First-principles data

Task: estimate the r2SCAN meta-GGA result for LaCuGaAl (R3m).
Answer: ε2^inter(0.5 eV) 47, ε2^inter(0.75 eV) 26, ε2^inter(1 eV) 18, ε2^inter(1.25 eV) 16, ε2^inter(1.5 eV) 12 and ε2^inter(2 eV) 15